Crystal  Space group  System  Functional  Result  measured
Sc6Ga2N  Fm-3m, #225  -  DFT-r2SCAN  volumetric mass density 4.16 g/cm3; cohesive energy per atom 4.68 eV/atom; total density of states (TDOS) at E_F 0.88 per eV per atom  -
B4C  Cm  -  DFT-r2SCAN  volumetric mass density 2.54 g/cm3; formation energy ΔE_cp relative to the most competing phases -42 meV/atom; cohesive energy per atom 6.60 eV/atom  B12C3 (boron carbide type, R-3m): density 2.52 g/cm³; B4C (R-3m): cohesive energy 3020 kJ/mol
IrCuSi2  C2/m, #12  -  DFT-r2SCAN  volumetric mass density 8.57 g/cm3; formation energy ΔE_cp relative to the most competing phases 221 meV/atom; cohesive energy per atom 5.34 eV/atom; total density of states (TDOS) at E_F 0.26 per eV per atom  -
NiNb2N4  P-1, #2  -  DFT-r2SCAN  volumetric mass density 6.06 g/cm3; formation energy ΔE_cp relative to the most competing phases 94 meV/atom; cohesive energy per atom 5.97 eV/atom  -
Ba2In2SnN4  C2/m, #12  -  DFT-r2SCAN  volumetric mass density 5.75 g/cm3; formation energy ΔE_cp relative to the most competing phases 77 meV/atom; cohesive energy per atom 3.89 eV/atom; total density of states (TDOS) at E_F 0.23 per eV per atom  -
SrCaSc2O5  P4/mmm, #123  -  DFT-r2SCAN  volumetric mass density 3.86 g/cm3; formation energy ΔE_cp relative to the most competing phases 225 meV/atom; cohesive energy per atom 6.23 eV/atom  -
Be2Sc2CO3  P21, #4  -  DFT-r2SCAN  volumetric mass density 3.57 g/cm3; formation energy ΔE_cp relative to the most competing phases 129 meV/atom; cohesive energy per atom 6.41 eV/atom  -
AlPO4  Cc, #9  -  DFT-r2SCAN  volumetric mass density 2.15 g/cm3; formation energy ΔE_cp relative to the most competing phases 203 meV/atom; cohesive energy per atom 5.71 eV/atom  AlPO4 (berlinite, P3121): density 2.618 g/cm³ (calculated from X-ray cell)
SrLa2CoO6  Cmmm, #65  -  r2SCAN+U  volumetric mass density 5.52 g/cm3; formation energy ΔE_cp relative to the most competing phases 43 meV/atom  -
YRuGaSb3  P1, #1  without spin polarization  r2SCAN+rVV10  volumetric mass density 7.04 g/cm3; cohesive energy per atom 4.10 eV/atom; total density of states (TDOS) at E_F 0.186 per eV per atom  -
ZnSi3P2  I-4m2, #119  -  LAK  volumetric mass density 2.95 g/cm3; formation energy ΔE_cp relative to the most competing phases 58 meV/atom  -
GeTa2O7  Pnna, #52  -  r2SCAN+rVV10  volumetric mass density 8.30 g/cm3; formation energy ΔE_cp relative to the most competing phases 78 meV/atom; cohesive energy per atom 6.75 eV/atom  -
MnWSiS6  P21/c, #14  -  r2SCAN+rVV10  volumetric mass density 4.01 g/cm3; formation energy ΔE_cp relative to the most competing phases 20 meV/atom; cohesive energy per atom 4.71 eV/atom  -
Ga2SiO3  P1, #1  -  DFT-r2SCAN  volumetric mass density 4.11 g/cm3; formation energy ΔE_cp relative to the most competing phases 65 meV/atom; cohesive energy per atom 5.18 eV/atom; total density of states (TDOS) at E_F 0.06 per eV per atom  -
InAl2TiO6  P1  -  r2SCAN+U  volumetric mass density 5.23 g/cm3; formation energy ΔE_cp relative to the most competing phases 108 meV/atom  -
Ca5Fe2(CO3)8  P1, #1  -  DFT-r2SCAN  volumetric mass density 2.90 g/cm3; formation energy ΔE_cp relative to the most competing phases 30 meV/atom; cohesive energy per atom 5.88 eV/atom  -